Computed values

formula	space group	system	lab value	functional	result
cubic BaF2	Fm-3m	+1.6% uniaxial strain along [111], other dimensions held	unstrained BaF2 (Fm-3m): electronic permittivity 2.09	DFT-PBE	lowest optical phonon frequency at Γ (imaginary shown as negative) 151.3 cm-1; average ε∞ 2.317
tetragonal ZnCu2	I4/mmm	-	-	DFT (r2SCAN)	lowest optical phonon frequency at Γ (imaginary shown as negative) 187.6 cm-1